Relaxed structures from a DFT study of an N vacancy near the interface of Al2O3 on Al0.25Ga0.75N(0001)

They can include metastable forms and reference structures, such as a clean host or a free molecule. Learned potentials proposed many of the starting structures, and made any amorphous part.

A periodic cell (Al71Ga56H4N74O79, charge -3), relaxed in r2SCAN:
284
Lattice="11.4785 0 0 -0.4415 11.47 0 -0.3357 -0.4538 23.5157" pbc="T T T"
N 7.858 5.509 0.02
N 8.743 2.38 0.114
N 2.554 3.99 0.133
N 10.969 4.787 0.13
N 0.8 10.082 0.053
N 0.359 1.676 0.2
N 4.722 6.265 0.215
N 6.925 8.591 0.178
N 6.56 0.143 0.258
N 1.748 7.07 0.287
N 10.049 7.844 0.321
N 3.957 9.313 0.256
N 9.121 10.915 0.328
Al 5.18 1.424 0.689
Ga 2.187 2.169 0.741
Ga 7.372 3.718 0.668
Ga 10.473 2.995 0.779
Ga 4.364 4.422 0.831
Ga 1.244 5.238 0.845
Ga 9.578 5.994 0.825
Ga 6.549 6.756 0.797
Ga 2.572 10.616 0.767
Ga 10.961 11.335 0.828
Al 8.282 0.719 0.883
Al 3.502 7.552 0.876
Ga 0.365 8.343 0.869
Ga 8.669 9.087 0.917
Al 5.671 9.84 0.876
N 5.128 1.272 2.541
N 7.467 3.755 2.583
N 2.149 2.162 2.692
N 10.52 2.965 2.716
N 6.526 6.796 2.731
N 3.408 7.535 2.748
N 2.53 10.633 2.705
N 8.227 0.688 2.751
N 4.376 4.432 2.77
N 1.264 5.288 2.778
N 9.636 6.023 2.758
N 0.398 8.295 2.799
N 8.722 9.091 2.825
N 5.664 9.879 2.753
N 10.94 11.367 2.761
Al 3.442 0.91 3.319
Al 6.465 0.207 3.351
Ga 0.369 1.703 3.377
Ga 8.702 2.5 3.385
Ga 2.607 3.956 3.399
Ga 10.962 4.742 3.398
Ga 7.841 5.492 3.361
Ga 4.769 6.228 3.407
Al 1.693 7.033 3.398
Ga 10.069 7.808 3.404
Ga 6.941 8.571 3.431
Ga 3.869 9.351 3.362
Ga 0.801 10.109 3.416
Ga 9.139 10.906 3.41
Ga 5.753 3.07 3.548
N 6.464 0.22 5.25
N 3.272 0.824 5.208
N 0.281 1.74 5.328
N 8.748 2.522 5.332
N 2.557 3.986 5.33
N 7.874 5.671 5.287
N 4.79 6.303 5.339
N 1.656 7.041 5.293
N 10.041 7.875 5.348
N 3.818 9.38 5.309
N 10.932 4.722 5.355
N 6.966 8.591 5.377
N 0.791 10.116 5.358
N 9.139 10.864 5.358
Ga 5.029 1.711 5.735
Ga 7.149 3.861 5.798
Ga 8.219 0.741 5.909
Ga 2.102 2.2 5.931
Al 10.461 2.978 5.949
Ga 9.618 6.051 5.922
Al 6.517 6.811 5.911
Ga 3.443 7.554 5.918
Ga 0.342 8.329 5.949
Al 8.715 9.106 5.932
Ga 5.605 9.923 5.915
Al 2.523 10.62 5.923
Ga 11.365 -0.065 5.954
Ga 4.535 4.276 6.016
Ga 1.248 5.243 5.954
N 6.525 6.822 7.815
N 8.745 9.108 7.838
N 2.55 10.609 7.836
N -0.07 -0.045 7.927
N 8.274 0.715 7.891
N 5.152 1.447 7.866
N 2.045 2.234 7.94
N 10.492 2.913 7.873
N 7.448 3.714 7.913
N 9.614 6.029 7.878
N 3.419 7.641 7.888
N 0.342 8.321 7.91
N 5.572 9.88 7.879
N 4.224 4.542 7.99
N 1.231 5.234 7.952
Al 8.73 2.466 8.447
Ga 5.622 3.246 8.404
Ga 7.828 5.516 8.449
Ga 4.746 6.317 8.427
Ga 6.948 8.626 8.431
Ga 6.477 0.216 8.475
Ga 3.408 0.938 8.483
Al 0.324 1.698 8.53
Al 2.55 3.977 8.501
Ga 10.891 4.727 8.499
Ga 1.676 7.053 8.508
Ga 10.047 7.803 8.504
Al 3.845 9.391 8.47
Ga 0.799 10.106 8.53
Ga 9.174 10.903 8.484
N 8.776 2.463 10.358
N 5.599 3.274 10.397
N 2.625 3.978 10.429
N 7.806 5.55 10.427
N 4.765 6.308 10.367
N 6.934 8.706 10.384
N 3.846 9.425 10.383
N 9.209 10.888 10.448
N 6.463 0.207 10.477
N 3.359 0.892 10.491
N 0.294 1.684 10.501
N 10.862 4.702 10.492
N 1.685 7.032 10.506
N 10.055 7.768 10.466
N 0.844 10.053 10.513
Ga 7.398 3.717 10.887
Ga 1.218 5.201 10.894
Ga 5.122 1.519 11
Al 10.449 2.931 11.036
Al 4.375 4.57 10.955
Ga 6.502 6.875 10.954
Ga 3.488 7.609 10.979
Ga 8.739 9.117 10.989
Al 5.593 9.918 10.981
Ga 8.273 0.69 11.058
Ga 2.079 2.223 11.053
Ga 0.333 8.264 11.136
Al 2.547 10.612 11.109
Ga -0.07 -0.176 11.17
Ga 9.528 6.012 11.162
H 8.327 0.698 12.598
O 4.72 4.761 12.749
O 1.139 4.98 12.737
O 6.59 7.339 12.737
O 5.34 9.899 12.734
O 7.341 3.381 12.753
O 3.855 7.489 12.798
O 9.056 8.973 12.828
O 4.742 2.011 12.865
O 10.411 2.969 12.879
O 2.589 10.791 12.923
O 1.872 2.402 13.002
O 8.999 6.118 13.018
O -0.252 10.731 12.995
O 0.224 7.885 13.063
Al 8.15 7.653 13.548
Al 5.691 3.392 13.603
Al 8.762 2.855 13.734
Al 0.529 3.526 13.653
Al 5.312 8.285 13.691
Al 3.977 6.029 13.797
Al 0.822 6.373 13.781
Al 4.175 10.729 13.825
Al 10.567 9.203 13.931
Al 3.331 2.165 13.985
Al 1.139 11.169 14.18
O 8.678 1.292 14.632
O -0.379 5.395 14.629
O 2.392 6.168 14.657
O 5.537 0.391 14.83
Al 9.321 5.711 14.794
O 6.956 8.56 14.762
O 4.135 3.541 14.854
O 5.091 6.764 14.924
O 4.24 9.303 14.87
O 3.086 0.709 15.021
O 0.427 0.817 15.041
O 9.575 7.613 14.999
O 6.667 2.915 15.091
O 9.019 3.955 15.05
O 0.756 9.672 15.132
O 9.473 10.198 15.12
Al 10.159 0.452 15.246
Al 7.033 1.094 15.437
O 0.843 3.363 15.395
O 7.513 5.846 15.54
Al 8.002 9.539 15.843
Al 6.499 7.231 16.008
Al 7.492 4.132 16.185
Al -0.124 4.743 16.33
Al 4.497 0.757 16.364
Al 2.348 6.344 16.425
O 7.262 11.007 16.407
Al 0.55 1.926 16.544
Al 4.355 3.862 16.593
Al 4.023 9.026 16.558
O 2.506 8.096 16.726
O 10.303 1.275 16.773
O 9.737 5.698 16.827
Al 0.989 9.122 16.774
O 0.743 6.121 16.917
Al 9.638 7.479 16.909
O 6.148 1.337 17.045
O 7.977 8.172 16.989
O 3.819 2.271 17.159
O 5.934 4.414 17.246
O 5.306 7.946 17.22
O 3.275 5.119 17.285
O 10.808 8.776 17.296
O 3.951 10.657 17.297
O -0.212 3.4 17.541
O 8.492 3.695 17.663
Al 7.164 0.286 17.933
Al 9.617 2.382 17.948
O 1.487 1.295 17.962
O 1.573 9.803 18.359
O 8.491 1.105 18.644
Al 9.083 5.247 18.554
Al 3.316 2.251 18.862
O 9.726 7.138 18.867
Al 5.064 7.577 18.943
Al 10.267 9.186 18.983
Al 1.515 -0.087 19.084
Al 5.9 4.55 19.08
O 5.9 10.702 19.087
O 2.108 3.59 19.181
Al 2.93 5.217 19.248
O 3.739 8.724 19.242
O 8.671 10.014 19.173
Al 4.08 10.563 19.218
O -0.638 10.905 19.167
Al 0.281 3.37 19.33
O 4.649 5.915 19.286
O 1.699 6.56 19.367
O 3.398 0.52 19.45
O 10.566 2.056 19.476
O 4.805 3.189 19.537
O 10.659 4.855 19.453
Al 1.948 8.364 19.529
Al 9.849 0.38 19.552
O 7.544 5.133 19.565
Al -0.176 6.569 19.687
Al 7.109 9.595 19.717
O 6.492 8.007 19.796
O 0.129 8.419 19.944
O 1.575 -0.355 20.993
O 6.74 2.01 21.168
O 0.558 3.544 21.207
O 3.056 5.025 21.168
O 3.973 10.514 21.17
O 9.297 0.509 21.269
O 2.053 8.587 21.342
O 3.385 2.197 21.38
O 5.803 4.687 21.385
O 10.816 6.276 21.448
Al 3.165 0.367 21.547
Al 5.247 2.845 21.453
O 8.957 3.77 21.452
Al 7.606 5.056 21.524
O 7.24 9.671 21.481
O 8.029 6.858 21.576
O 4.819 7.545 21.585
O 10.017 9.193 21.59
Al 0.474 9.515 21.637
Al 8.349 2.034 21.757
Al 2.246 3.552 21.783
Al 10.606 4.458 21.759
Al 6.625 7.988 21.768
Al 4.472 5.796 21.879
Al 3.671 8.912 21.922
Al 9.634 7.456 22.019
Al 8.748 10.39 22.035
H 0.01 1.196 22.695
H 6.289 -0.356 22.753
H 1.379 6.632 22.782
N 3.141 0.417 23.484
N 5.255 2.709 23.492

A periodic cell (Al71Ga56H4N74O79, charge -2, net moment 1 μB), relaxed in r2SCAN:
284
Lattice="11.4785 0 0 -0.4415 11.47 0 -0.3357 -0.4538 23.5157" pbc="T T T"
N 3.498 0.883 0.001
N 7.863 5.52 0.022
N 8.751 2.386 0.114
N 2.558 3.996 0.138
N 10.972 4.795 0.119
N 0.81 10.091 0.059
N 0.37 1.68 0.197
N 4.724 6.273 0.218
N 6.927 8.6 0.184
N 6.551 0.162 0.294
N 1.753 7.078 0.287
N 10.054 7.852 0.32
N 3.96 9.321 0.263
N 9.124 10.922 0.33
Ga 7.385 3.729 0.649
Al 5.189 1.458 0.728
Ga 2.194 2.175 0.743
Ga 10.486 3.002 0.759
Ga 4.365 4.435 0.823
Ga 1.245 5.248 0.831
Ga 9.586 6.004 0.813
Ga 6.551 6.765 0.792
Ga 2.578 10.623 0.772
Ga 10.965 11.34 0.822
Al 8.288 0.725 0.883
Al 3.506 7.56 0.875
Ga 0.369 8.351 0.864
Ga 8.674 9.094 0.912
Al 5.674 9.848 0.88
N 5.161 1.367 2.624
N 7.498 3.767 2.569
N 2.158 2.165 2.7
N 10.538 2.971 2.701
N 6.526 6.805 2.733
N 2.55 10.655 2.717
N 8.234 0.693 2.755
N 4.38 4.439 2.775
N 1.268 5.297 2.769
N 9.646 6.032 2.752
N 3.415 7.541 2.753
N 0.406 8.305 2.798
N 8.724 9.095 2.823
N 5.664 9.903 2.762
N 10.946 11.371 2.758
Al 3.453 0.93 3.34
Ga 7.855 5.513 3.344
Al 6.477 0.223 3.366
Ga 0.374 1.702 3.369
Ga 8.738 2.497 3.356
Ga 2.595 3.963 3.381
Ga 10.967 4.748 3.386
Ga 4.771 6.237 3.403
Al 1.695 7.039 3.393
Ga 10.076 7.816 3.396
Ga 6.943 8.583 3.425
Ga 3.873 9.357 3.366
Ga 0.811 10.117 3.411
Ga 9.148 10.905 3.404
Ga 5.808 3.164 3.506
N 3.297 0.835 5.234
N 6.446 0.258 5.266
N 0.28 1.726 5.321
N 8.779 2.499 5.308
N 2.511 3.974 5.316
N 10.922 4.719 5.344
N 7.852 5.636 5.282
N 4.786 6.245 5.345
N 1.656 7.038 5.289
N 10.032 7.864 5.342
N 3.821 9.368 5.314
N 6.955 8.587 5.372
N 0.793 10.116 5.354
N 9.134 10.854 5.354
Ga 7.23 3.784 5.722
Ga 8.228 0.728 5.91
Ga 5.009 1.676 5.868
Ga 2.078 2.185 5.939
Al 10.476 2.972 5.944
Ga 9.606 6.041 5.917
Al 6.509 6.799 5.906
Ga 3.443 7.536 5.92
Ga 0.338 8.325 5.946
Al 8.709 9.097 5.93
Ga 5.601 9.928 5.918
Al 2.523 10.612 5.93
Ga 11.36 -0.076 5.956
Ga 4.408 4.241 5.987
Ga 1.226 5.25 5.954
N 7.41 3.697 7.829
N 6.517 6.812 7.804
N 8.738 9.101 7.832
N 2.543 10.6 7.839
N -0.077 -0.051 7.925
N 8.266 0.709 7.885
N 5.136 1.43 7.899
N 2.034 2.226 7.94
N 10.482 2.909 7.863
N 4.223 4.521 7.947
N 1.227 5.227 7.945
N 9.602 6.017 7.868
N 3.416 7.629 7.883
N 0.333 8.313 7.902
N 5.567 9.876 7.876
Al 8.714 2.465 8.426
Ga 5.609 3.236 8.422
Ga 7.813 5.5 8.428
Ga 4.741 6.302 8.419
Ga 6.943 8.617 8.43
Ga 6.478 0.2 8.49
Ga 3.381 0.922 8.509
Al 0.31 1.691 8.534
Al 2.543 3.969 8.501
Ga 10.886 4.722 8.498
Ga 1.669 7.049 8.508
Ga 10.038 7.793 8.502
Al 3.84 9.381 8.472
Ga 0.789 10.096 8.534
Ga 9.169 10.895 8.487
N 8.762 2.473 10.333
N 5.593 3.27 10.392
N 2.624 3.974 10.42
N 7.798 5.537 10.405
N 4.758 6.293 10.354
N 6.927 8.699 10.377
N 3.842 9.418 10.38
N 9.2 10.886 10.447
N 6.457 0.203 10.48
N 3.349 0.887 10.5
N 0.284 1.681 10.499
N 10.859 4.698 10.484
N 1.68 7.029 10.498
N 10.047 7.762 10.459
N 0.836 10.046 10.512
Ga 7.391 3.716 10.9
Ga 1.215 5.199 10.893
Ga 6.496 6.865 10.948
Ga 5.113 1.514 11.012
Al 10.439 2.931 11.032
Al 4.369 4.564 10.968
Ga 3.484 7.601 10.978
Ga 8.732 9.111 10.99
Al 5.587 9.91 10.985
Ga 8.269 0.696 11.052
Ga 2.067 2.223 11.063
Ga 0.325 8.257 11.138
Al 2.54 10.601 11.116
Ga -0.077 -0.181 11.177
Ga 9.52 6.006 11.156
H 8.336 0.733 12.589
O 4.722 4.759 12.749
O 1.143 4.984 12.731
O 6.59 7.334 12.728
O 5.337 9.895 12.734
O 7.335 3.376 12.753
O 3.857 7.48 12.792
O 9.055 8.966 12.824
O 4.734 2.014 12.862
O 10.401 2.971 12.871
O 2.586 10.783 12.924
O 1.864 2.409 13.001
O 8.997 6.109 13.008
O -0.255 10.728 12.995
O 0.223 7.881 13.057
Al 8.149 7.645 13.546
Al 5.686 3.39 13.613
Al 8.757 2.846 13.737
Al 0.515 3.542 13.658
Al 5.313 8.28 13.692
Al 3.976 6.025 13.8
Al 0.824 6.373 13.782
Al 4.172 10.725 13.829
Al 10.565 9.196 13.936
Al 3.32 2.168 13.988
Al 1.138 11.162 14.184
O 8.68 1.283 14.633
O -0.376 5.374 14.616
O 2.392 6.168 14.658
O 5.538 0.39 14.827
Al 9.323 5.703 14.791
O 6.958 8.554 14.758
O 4.135 3.544 14.85
O 5.094 6.761 14.921
O 4.241 9.298 14.87
O 3.087 0.706 15.016
O 0.429 0.809 15.05
O 9.585 7.603 14.991
O 6.671 2.911 15.089
O 9.021 3.948 15.05
O 0.755 9.663 15.129
O 9.472 10.192 15.12
Al 10.161 0.446 15.255
Al 7.035 1.088 15.438
O 0.847 3.357 15.397
O 7.517 5.843 15.53
Al 7.999 9.536 15.844
Al 6.503 7.226 16.008
Al 7.495 4.13 16.184
Al -0.122 4.74 16.331
Al 4.501 0.757 16.362
Al 2.349 6.347 16.427
O 7.262 11.004 16.411
Al 0.552 1.924 16.549
Al 4.354 3.865 16.591
Al 4.027 9.026 16.56
O 2.51 8.098 16.733
O 10.307 1.273 16.781
O 9.74 5.693 16.823
Al 0.992 9.123 16.776
O 0.74 6.127 16.905
Al 9.645 7.476 16.906
O 6.149 1.338 17.044
O 7.982 8.166 16.985
O 3.82 2.273 17.15
O 5.935 4.418 17.241
O 5.31 7.945 17.22
O 3.275 5.12 17.288
O 10.81 8.778 17.296
O 3.954 10.658 17.298
O -0.21 3.402 17.545
O 8.492 3.697 17.666
Al 7.164 0.288 17.935
O 1.498 1.306 17.975
Al 9.616 2.383 17.952
O 1.575 9.807 18.363
O 8.491 1.106 18.649
Al 9.085 5.248 18.555
Al 3.306 2.248 18.846
O 9.731 7.131 18.864
Al 5.068 7.58 18.944
Al 10.275 9.192 18.98
Al 1.523 -0.083 19.095
Al 5.899 4.55 19.073
O 5.902 10.706 19.091
O 2.111 3.592 19.19
Al 2.932 5.219 19.249
O 8.678 10.015 19.181
Al 4.085 10.567 19.22
O -0.63 10.91 19.177
Al 0.286 3.366 19.333
O 4.651 5.918 19.293
O 3.744 8.728 19.251
O 1.7 6.562 19.365
O 3.404 0.525 19.459
O 10.565 2.059 19.48
O 4.801 3.191 19.535
O 10.658 4.85 19.469
Al 1.951 8.366 19.53
Al 9.852 0.382 19.554
O 7.542 5.135 19.566
Al -0.173 6.572 19.688
Al 7.112 9.601 19.721
O 6.493 8.013 19.803
O 0.13 8.423 19.947
O 1.585 -0.346 21.009
O 6.735 2.006 21.182
O 0.561 3.537 21.213
O 3.055 5.03 21.174
O 3.98 10.521 21.184
O 9.3 0.514 21.272
O 2.055 8.589 21.347
O 3.397 2.2 21.403
Al 5.244 2.849 21.446
O 5.804 4.687 21.395
O 8.953 3.773 21.454
Al 7.606 5.062 21.516
O 10.821 6.284 21.45
O 7.241 9.678 21.488
Al 3.18 0.373 21.561
O 8.031 6.864 21.581
O 4.822 7.549 21.596
O 10.025 9.201 21.601
Al 0.479 9.521 21.637
Al 10.607 4.464 21.738
Al 8.351 2.036 21.751
Al 2.249 3.554 21.782
Al 6.627 7.995 21.766
Al 4.474 5.801 21.876
Al 3.674 8.916 21.923
Al 9.638 7.463 22.016
Al 8.751 10.395 22.034
H 0.03 1.198 22.691
H 6.253 -0.321 22.786
H 1.386 6.645 22.782
N 5.263 2.721 23.509

A periodic cell (Al71Ga56H4N74O79, charge -1), relaxed in r2SCAN:
284
Lattice="11.4785 0 0 -0.4415 11.47 0 -0.3357 -0.4538 23.5157" pbc="T T T"
N 3.481 0.913 0.028
N 5.544 3.204 0.017
N 2.48 4.013 0.087
N 10.915 4.808 0.12
N 7.812 5.497 0.077
N 0.789 10.11 0.071
N 0.331 1.698 0.204
N 8.688 2.418 0.169
N 4.691 6.335 0.161
N 6.901 8.613 0.186
N 6.51 0.195 0.337
N 1.709 7.101 0.27
N 10.019 7.851 0.337
N 3.931 9.358 0.255
N 9.096 10.936 0.337
Ga 2.16 2.199 0.731
Ga 7.296 3.729 0.736
Ga 4.273 4.508 0.706
Al 5.157 1.505 0.77
Ga 10.446 3.018 0.767
Ga 1.189 5.274 0.801
Ga 9.534 6.006 0.833
Ga 6.514 6.777 0.783
Al 3.462 7.6 0.835
Ga 2.554 10.655 0.783
Ga 10.939 11.355 0.821
Al 8.264 0.734 0.899
Ga 0.333 8.371 0.864
Ga 8.647 9.104 0.912
Al 5.648 9.86 0.871
N 4.197 4.595 2.604
N 5.17 1.458 2.714
N 2.138 2.185 2.701
N 10.485 2.976 2.713
N 7.305 3.712 2.746
N 1.179 5.335 2.746
N 6.501 6.804 2.734
N 3.359 7.607 2.717
N 2.547 10.712 2.743
N 8.234 0.685 2.768
N 9.558 6.01 2.785
N 0.365 8.328 2.802
N 8.707 9.095 2.824
N 5.648 9.91 2.75
N 10.937 11.382 2.758
Ga 2.495 4.01 3.318
Ga 4.71 6.324 3.326
Al 6.494 0.209 3.36
Al 3.464 0.981 3.381
Ga 0.353 1.711 3.366
Ga 8.696 2.479 3.382
Ga 10.912 4.753 3.392
Ga 7.775 5.473 3.405
Al 1.657 7.065 3.371
Ga 10.042 7.801 3.396
Ga 6.933 8.581 3.416
Ga 3.857 9.392 3.357
Ga 0.807 10.136 3.41
Ga 9.155 10.893 3.406
Ga 5.459 3.345 3.468
N 6.583 0.102 5.244
N 3.53 0.956 5.296
N 0.357 1.706 5.323
N 8.866 2.408 5.319
N 2.483 3.993 5.268
N 10.913 4.694 5.349
N 4.774 6.353 5.281
N 1.655 7.043 5.267
N 10.026 7.794 5.345
N 3.849 9.393 5.306
N 7.743 5.405 5.357
N 7.004 8.511 5.363
N 0.865 10.134 5.354
N 9.212 10.794 5.356
Ga 4.372 4.434 5.641
Ga 8.328 0.636 5.932
Ga 2.155 2.196 5.934
Ga 1.208 5.263 5.944
Ga 9.554 5.962 5.927
Al 6.519 6.747 5.905
Ga 3.421 7.585 5.909
Ga 0.347 8.325 5.933
Al 8.742 9.05 5.936
Ga 5.649 9.833 5.919
Al 2.607 10.675 5.932
Ga -0.061 -0.09 5.965
Ga 5.449 1.549 5.971
Al 10.542 2.936 5.956
Ga 7.33 3.46 6.002
N 4.322 4.441 7.705
N 6.552 6.78 7.797
N 8.769 9.074 7.835
N 2.59 10.591 7.834
N -0.033 -0.067 7.928
N 8.318 0.679 7.902
N 5.189 1.403 7.93
N 2.087 2.21 7.922
N 10.531 2.883 7.874
N 1.273 5.213 7.924
N 9.636 5.993 7.871
N 3.448 7.604 7.867
N 0.362 8.304 7.886
N 5.608 9.848 7.874
N 7.498 3.678 7.967
Ga 5.66 3.213 8.434
Al 2.621 3.954 8.423
Ga 4.771 6.245 8.357
Ga 6.976 8.585 8.437
Ga 6.537 0.16 8.524
Ga 3.423 0.904 8.512
Al 0.366 1.674 8.54
Al 8.791 2.417 8.496
Ga 10.929 4.701 8.504
Ga 7.862 5.501 8.473
Ga 1.696 7.039 8.497
Ga 10.076 7.771 8.501
Al 3.877 9.358 8.471
Ga 0.834 10.08 8.531
Ga 9.221 10.86 8.502
N 4.782 6.253 10.3
N 8.81 2.432 10.383
N 5.622 3.259 10.386
N 2.683 3.971 10.36
N 7.834 5.524 10.432
N 6.957 8.674 10.377
N 3.875 9.397 10.373
N 6.492 0.181 10.492
N 3.386 0.872 10.496
N 0.331 1.667 10.498
N 10.898 4.679 10.483
N 1.71 7.015 10.478
N 10.084 7.74 10.455
N 0.874 10.029 10.505
N 9.242 10.859 10.452
Ga 7.429 3.694 10.905
Ga 1.261 5.182 10.873
Ga 6.515 6.841 10.947
Ga 5.146 1.499 11.021
Ga 2.113 2.222 11.05
Al 4.404 4.548 10.975
Ga 3.516 7.572 10.953
Ga 8.767 9.085 10.993
Al 5.617 9.884 10.991
Ga 8.31 0.653 11.088
Al 10.488 2.912 11.053
Ga 0.36 8.243 11.138
Al 2.574 10.584 11.118
Ga -0.036 -0.198 11.179
Ga 9.56 5.993 11.174
H 8.354 0.637 12.622
O 4.755 4.758 12.739
O 1.186 4.987 12.714
O 6.604 7.316 12.723
O 5.356 9.878 12.733
O 7.357 3.355 12.752
O 3.884 7.453 12.767
O 9.075 8.948 12.822
O 4.751 2.021 12.855
O 10.432 2.969 12.882
O 2.61 10.777 12.921
O 1.89 2.427 12.981
O 9.019 6.1 13.014
O 0.247 7.875 13.049
O -0.23 10.72 12.991
Al 8.162 7.633 13.548
Al 5.707 3.389 13.613
Al 8.783 2.851 13.744
Al 0.54 3.558 13.664
Al 5.328 8.263 13.69
Al 3.993 6.01 13.8
Al 0.847 6.369 13.774
Al 4.192 10.71 13.824
Al 10.581 9.189 13.941
Al 3.334 2.174 13.982
Al 1.149 11.163 14.188
O 8.686 1.288 14.63
O -0.353 5.353 14.596
O 2.411 6.171 14.655
O 6.969 8.548 14.749
O 5.541 0.391 14.816
O 4.142 3.563 14.838
Al 9.344 5.702 14.799
O 5.105 6.756 14.919
O 4.252 9.286 14.866
O 3.086 0.716 15.01
O 0.435 0.81 15.048
O 9.61 7.602 14.99
O 6.674 2.917 15.092
O 9.031 3.95 15.056
O 0.759 9.661 15.129
O 9.476 10.194 15.111
Al 10.166 0.447 15.253
Al 7.038 1.09 15.433
O 0.875 3.357 15.402
O 7.528 5.849 15.526
Al 8.002 9.542 15.834
Al 6.51 7.23 16.011
Al 7.496 4.139 16.181
Al -0.108 4.744 16.328
Al 4.499 0.762 16.352
Al 2.356 6.36 16.422
O 7.261 11.007 16.404
Al 0.555 1.93 16.547
Al 4.351 3.876 16.584
Al 4.029 9.033 16.558
O 2.512 8.109 16.737
O 10.31 1.279 16.778
O 9.75 5.698 16.816
Al 0.991 9.127 16.779
O 0.742 6.145 16.882
Al 9.651 7.482 16.907
O 6.143 1.34 17.035
O 7.986 8.173 16.977
O 3.814 2.283 17.134
O 5.928 4.435 17.236
O 5.309 7.948 17.222
O 3.267 5.127 17.294
O 10.806 8.792 17.301
O 3.944 10.667 17.292
O -0.214 3.411 17.541
O 8.483 3.707 17.664
Al 7.156 0.29 17.928
Al 9.605 2.387 17.944
O 1.503 1.323 17.983
O 1.56 9.818 18.369
O 8.478 1.112 18.645
Al 9.068 5.256 18.552
Al 3.268 2.249 18.818
O 9.716 7.137 18.859
Al 5.061 7.597 18.95
Al 10.266 9.216 18.979
Al 1.513 -0.071 19.105
Al 5.881 4.558 19.064
O 5.89 10.713 19.088
O 2.087 3.6 19.204
Al 2.91 5.231 19.239
O 8.669 10.032 19.204
Al 4.071 10.584 19.216
O -0.643 10.933 19.193
Al 0.257 3.381 19.33
O 4.635 5.935 19.311
O 3.732 8.745 19.255
O 1.673 6.576 19.359
O 3.388 0.537 19.46
O 10.546 2.071 19.476
O 4.773 3.205 19.528
O 10.631 4.861 19.474
Al 1.934 8.379 19.532
Al 9.833 0.403 19.571
O 7.522 5.138 19.571
Al -0.198 6.586 19.695
Al 7.098 9.614 19.725
O 6.497 8.018 19.8
O 0.107 8.44 19.96
O 1.573 -0.329 21.026
O 6.691 2.002 21.211
O 0.513 3.544 21.204
O 3.022 5.049 21.16
O 3.969 10.551 21.191
O 9.27 0.54 21.297
O 2.037 8.605 21.348
O 3.376 2.216 21.413
Al 5.206 2.862 21.436
O 5.775 4.694 21.403
O 8.909 3.773 21.471
Al 7.569 5.054 21.525
O 10.79 6.292 21.456
O 7.218 9.69 21.495
Al 3.168 0.394 21.569
O 7.997 6.85 21.613
O 4.806 7.591 21.574
O 10.001 9.205 21.627
Al 0.46 9.533 21.64
Al 2.205 3.566 21.734
Al 10.563 4.471 21.731
Al 8.301 2.049 21.789
Al 4.449 5.841 21.82
Al 6.607 8.008 21.764
Al 3.656 8.947 21.913
Al 9.608 7.466 22.028
Al 8.728 10.408 22.038
H -0.011 1.222 22.698
H 6.189 -0.262 22.826
H 1.333 6.671 22.765
